formula  space group  system  method  surface energy γ [J/m2]
(11-20)-oriented GeSi₃C₃Sn surface  #160  8.4-Å-thick slab  MACE-MPA-0 (machine-learned potential)  0.97
(1 0 0)-oriented LaRhGe₃ surface  #107  6.7-Å-thick slab  PBE  0.93